Computed values

r2SCAN predicts that BaMnAsF (P4/nmm) has a Ba 5p electron count per atom (filled states) of 6.0, a VBM-referenced center of mass of the occupied Ba 5p partial DOS of -13.14 eV, a Mn 3d electron count per atom (filled states) of 5.5, a VBM-referenced center of mass of the occupied Mn 3d partial DOS of -2.90 eV, an As 4s electron count per atom (filled states) of 1.7 and a VBM-referenced center of mass of the occupied As 4s partial DOS of -10.43 eV.

r2SCAN predicts that lead zirconate titanate 50/50 (Cm) has a Pb 6s electron count per atom (filled states) of 1.8, a VBM-referenced center of mass of the occupied Pb 6s partial DOS of -5.56 eV, a Pb 6p electron count per atom (filled states) of 0.9, a VBM-referenced center of mass of the occupied Pb 6p partial DOS of -3.12 eV, a Zr 4d electron count per atom (filled states) of 1.8 and a VBM-referenced center of mass of the occupied Zr 4d partial DOS of -3.41 eV.

r2SCAN gives Cs2MgH4 (Pnma) a Cs 5p electron count per atom (filled states) of 6.0, a VBM-referenced center of mass of the occupied Cs 5p partial DOS of -7.39 eV, a H 1s electron count per atom (filled states) of 1.6 and a VBM-referenced center of mass of the occupied H 1s partial DOS of -0.58 eV.

r2SCAN+rVV10 predicts that Ba2Pb(OH)6 (R-3) has an O 2p electron count per atom (filled states) of 5.2, a VBM-referenced center of mass of the occupied O 2p partial DOS of -3.08 eV, a H 1s electron count per atom (filled states) of 0.3 and a VBM-referenced center of mass of the occupied H 1s partial DOS of -5.74 eV.

r2SCAN gives La4O2Se3 (C2/m) a La 5d electron count per atom (filled states) of 1.6, an EF-referenced center of mass of the occupied La 5d partial DOS of -3.98 eV, a La 4f electron count per atom (filled states) of 0.2, an EF-referenced center of mass of the occupied La 4f partial DOS of -3.61 eV, an O 2p electron count per atom (filled states) of 4.7 and an EF-referenced center of mass of the occupied O 2p partial DOS of -5.42 eV.

r2SCAN+rVV10 predicts that C14H8Cl3N3O5Pb (P-1) has a Pb 6s electron count per atom (filled states) of 1.9, a VBM-referenced center of mass of the occupied Pb 6s partial DOS of -4.93 eV, a Pb 6p electron count per atom (filled states) of 1.0, a VBM-referenced center of mass of the occupied Pb 6p partial DOS of -3.27 eV, a C 2p electron count per atom (filled states) of 2.7 and a VBM-referenced center of mass of the occupied C 2p partial DOS of -5.06 eV.

r2SCAN+rVV10 predicts that C14H16CuF6N8O6S2 (P-1) has a N 2p electron count per atom (filled states) of 3.4, a VBM-referenced center of mass of the occupied N 2p partial DOS of -5.33 eV, a H 1s electron count per atom (filled states) of 0.6, a VBM-referenced center of mass of the occupied H 1s partial DOS of -6.84 eV, a S 3p electron count per atom (filled states) of 1.4 and a VBM-referenced center of mass of the occupied S 3p partial DOS of -6.77 eV.

r2SCAN gives Na2CaV4O12 (P4/nbm) a V 3d electron count per atom (filled states) of 2.9, a VBM-referenced center of mass of the occupied V 3d partial DOS of -3.10 eV, an O 2p electron count per atom (filled states) of 4.8 and a VBM-referenced center of mass of the occupied O 2p partial DOS of -2.07 eV.

r2SCAN+rVV10 gives Ba3PtP (P21/c) a Ba 5p electron count per atom (filled states) of 6.0, an EF-referenced center of mass of the occupied Ba 5p partial DOS of -14.03 eV, a Pt 5d electron count per atom (filled states) of 9.5, an EF-referenced center of mass of the occupied Pt 5d partial DOS of -2.84 eV, a P 3p electron count per atom (filled states) of 4.9 and an EF-referenced center of mass of the occupied P 3p partial DOS of -1.90 eV.

r2SCAN predicts that YbGa2Al2 (I4/mmm) has a Ga 4p electron count per atom (filled states) of 2.4, an EF-referenced center of mass of the occupied Ga 4p partial DOS of -3.63 eV, an Al 3p electron count per atom (filled states) of 2.0 and an EF-referenced center of mass of the occupied Al 3p partial DOS of -4.36 eV.

r2SCAN predicts that Pd8Si2Sb (C2/m) has a Sb 5p electron count per atom (filled states) of 3.3 and an EF-referenced center of mass of the occupied Sb 5p partial DOS of -4.26 eV.

r2SCAN predicts that PrHo3S6 (P21/m) has a Pr 5d electron count per atom (filled states) of 1.8, a Ho 5d electron count per atom (filled states) of 1.8, a S 3p electron count per atom (filled states) of 4.7 and a VBM-referenced center of mass of the occupied S 3p partial DOS of -2.18 eV.

r2SCAN+rVV10 gives SmAg(C2O4)(SO4)·2H2O (P21/c) a C 2p electron count per atom (filled states) of 1.8, a VBM-referenced center of mass of the occupied C 2p partial DOS of -7.33 eV, a S 3p electron count per atom (filled states) of 1.2, a VBM-referenced center of mass of the occupied S 3p partial DOS of -7.26 eV, an O 2p electron count per atom (filled states) of 4.8 and a VBM-referenced center of mass of the occupied O 2p partial DOS of -4.32 eV.

r2SCAN gives Sc2MnSnC (P4/mmm) a Sc 3d electron count per atom (filled states) of 1.9, an EF-referenced center of mass of the occupied Sc 3d partial DOS of -2.58 eV, a Mn 3d electron count per atom (filled states) of 5.5, an EF-referenced center of mass of the occupied Mn 3d partial DOS of -3.20 eV, a Sn 5s electron count per atom (filled states) of 1.4 and an EF-referenced center of mass of the occupied Sn 5s partial DOS of -8.08 eV.

r2SCAN predicts that ZrTeO5 (C2/c) has an O 2p electron count per atom (filled states) of 5.0 and a VBM-referenced center of mass of the occupied O 2p partial DOS of -2.87 eV.

r2SCAN predicts that Pd8AuBi2 (Imm2) has a Bi 6p electron count per atom (filled states) of 3.0 and an EF-referenced center of mass of the occupied Bi 6p partial DOS of -4.13 eV.

r2SCAN+rVV10 gives C14H18Cl2N2O2Ti (Cc) a N 2p electron count per atom (filled states) of 3.6, a VBM-referenced center of mass of the occupied N 2p partial DOS of -4.00 eV, a H 1s electron count per atom (filled states) of 0.7, a VBM-referenced center of mass of the occupied H 1s partial DOS of -5.08 eV, a Ti 3d electron count per atom (filled states) of 2.1 and a VBM-referenced center of mass of the occupied Ti 3d partial DOS of -2.34 eV.

r2SCAN+U predicts that NpPO4 (P21/c) has a Np 6d electron count per atom (filled states) of 1.1, a VBM-referenced center of mass of the occupied Np 6d partial DOS of -5.95 eV, a Np 5f electron count per atom (filled states) of 4.2, a VBM-referenced center of mass of the occupied Np 5f partial DOS of -0.20 eV, a P 3p electron count per atom (filled states) of 1.0 and a VBM-referenced center of mass of the occupied P 3p partial DOS of -7.58 eV.

r2SCAN predicts that CaRh3GeSi (P-6m2) has a Si 3p electron count per atom (filled states) of 2.7 and an EF-referenced center of mass of the occupied Si 3p partial DOS of -4.07 eV.

r2SCAN predicts that Zr5InSb3 (P63/mcm) has a Sb 5s electron count per atom (filled states) of 1.5, an EF-referenced center of mass of the occupied Sb 5s partial DOS of -10.41 eV, a Sb 5p electron count per atom (filled states) of 3.5 and an EF-referenced center of mass of the occupied Sb 5p partial DOS of -3.83 eV.

r2SCAN+rVV10 gives Nb2SiS10 (P21212) a Nb 4d electron count per atom (filled states) of 3.9, a Si 3p electron count per atom (filled states) of 2.2, a S 3p electron count per atom (filled states) of 4.3 and a VBM-referenced center of mass of the occupied S 3p partial DOS of -3.36 eV.

r2SCAN predicts that TiRhPdAl (I-4m2) has a Ti 3d electron count per atom (filled states) of 2.8, an EF-referenced center of mass of the occupied Ti 3d partial DOS of -2.66 eV, a Rh 4d electron count per atom (filled states) of 8.4, an EF-referenced center of mass of the occupied Rh 4d partial DOS of -3.24 eV, a Pd 4d electron count per atom (filled states) of 9.2 and an EF-referenced center of mass of the occupied Pd 4d partial DOS of -4.35 eV.

r2SCAN gives Nb3Ru5 (Cmmm) a Nb 4d electron count per atom (filled states) of 4.0, an EF-referenced center of mass of the occupied Nb 4d partial DOS of -3.07 eV, a Ru 4d electron count per atom (filled states) of 7.2 and an EF-referenced center of mass of the occupied Ru 4d partial DOS of -2.74 eV.

r2SCAN gives Sm2Mn3Cu9P7 (P-6) a P 3p electron count per atom (filled states) of 4.2 and an EF-referenced center of mass of the occupied P 3p partial DOS of -4.67 eV.

r2SCAN predicts that Mg4Co (Ibam) has a Co 3d electron count per atom (filled states) of 8.1 and an EF-referenced center of mass of the occupied Co 3d partial DOS of -2.05 eV.

r2SCAN+rVV10 predicts that C24H36N10Ni (P-1) has a H 1s electron count per atom (filled states) of 0.7 and a VBM-referenced center of mass of the occupied H 1s partial DOS of -6.67 eV.

r2SCAN gives PrCo2As2 (I4/mmm) a Pr 5d electron count per atom (filled states) of 2.4, an EF-referenced center of mass of the occupied Pr 5d partial DOS of -2.95 eV, a Co 3d electron count per atom (filled states) of 8.0, an EF-referenced center of mass of the occupied Co 3d partial DOS of -2.02 eV, an As 4s electron count per atom (filled states) of 1.6 and an EF-referenced center of mass of the occupied As 4s partial DOS of -12.20 eV.

r2SCAN gives Ru3GaGe2 (P4/mmm) a Ru 4d electron count per atom (filled states) of 7.5, an EF-referenced center of mass of the occupied Ru 4d partial DOS of -2.45 eV, a Ga 4s electron count per atom (filled states) of 1.0, an EF-referenced center of mass of the occupied Ga 4s partial DOS of -7.66 eV, a Ga 4p electron count per atom (filled states) of 2.0 and an EF-referenced center of mass of the occupied Ga 4p partial DOS of -4.25 eV.

r2SCAN gives Sc2RhPd5 (Pbam) a Sc 3d electron count per atom (filled states) of 1.7, an EF-referenced center of mass of the occupied Sc 3d partial DOS of -2.56 eV, a Rh 4d electron count per atom (filled states) of 8.4, an EF-referenced center of mass of the occupied Rh 4d partial DOS of -2.03 eV, a Pd 4d electron count per atom (filled states) of 9.3 and an EF-referenced center of mass of the occupied Pd 4d partial DOS of -2.89 eV.

r2SCAN+rVV10 predicts that Y6PdTe5 (C2/m) has a Pd 4d electron count per atom (filled states) of 9.1, an EF-referenced center of mass of the occupied Pd 4d partial DOS of -3.68 eV, an Y 4d electron count per atom (filled states) of 2.1, an EF-referenced center of mass of the occupied Y 4d partial DOS of -2.80 eV, a Te 5s electron count per atom (filled states) of 1.6 and an EF-referenced center of mass of the occupied Te 5s partial DOS of -12.50 eV.

r2SCAN predicts that MnPd12Bi3 (P4/mmm) has a Mn 3d electron count per atom (filled states) of 5.4, an EF-referenced center of mass of the occupied Mn 3d partial DOS of -3.16 eV, a Pd 4d electron count per atom (filled states) of 9.3, an EF-referenced center of mass of the occupied Pd 4d partial DOS of -2.87 eV, a Bi 6s electron count per atom (filled states) of 1.7 and an EF-referenced center of mass of the occupied Bi 6s partial DOS of -11.48 eV.

r2SCAN gives Y2AgGa8 (P4/mmm) an Y 4d electron count per atom (filled states) of 2.4, an EF-referenced center of mass of the occupied Y 4d partial DOS of -2.89 eV, an Ag 4d electron count per atom (filled states) of 9.6, an EF-referenced center of mass of the occupied Ag 4d partial DOS of -6.34 eV, a Ga 4s electron count per atom (filled states) of 1.2 and an EF-referenced center of mass of the occupied Ga 4s partial DOS of -6.25 eV.